First-principles data

cubic Si (Fd-3m, #227), interstitial Au at the perfect 60° dislocation, Burgers vector 1/2⟨110⟩, line along ⟨110⟩, glide plane (111), core structure: glide set, with a 5/7 ring and its core atoms paired along the line, one defect per 15.4 Å of line; r2SCAN (remark: this method missed its lab check); binding energy to the dislocation (positive if they attract, charge 0): 2.08 eV; binding energy to the dislocation (positive if they attract, charge -1): 2.60 eV
SiC (P63mc), interstitial He at the C core of the basal 30° Shockley partial, 4H polytype, Burgers vector 1/3⟨1-100⟩, line along ⟨11-20⟩, glide plane (0001), core structure: glide set, with its core atoms paired along the line, one defect per 12.3 Å of line; HSE06 on r2SCAN geometries (remark: the same calculation in r2SCAN missed its lab check in Si); binding energy to the dislocation (positive if they attract, Fermi level 0.46 eV above the valence band): 1.26 eV; binding energy to the dislocation (positive if they attract, Fermi level 2.39 eV above the valence band): 1.26 eV